Calculations on AgAlGeSe4 in I-4, no. 82 with HSE06, on the structure from r²SCANh, of the electrons alone, at long wavelengths yield a refractive index in HSE06 of 2.535 and a birefringence in HSE06 of 0.014.

With r²SCAN, for the best-conducting or the mean polarisation, we obtain for BaIn2Al2 in I4/mmm, no. 139 (remark: above a zero of ε1 at 1.20 eV that is too damped to count) an energy of the lowest plasmon for the best-conducting or the mean polarisation of 11.21 eV.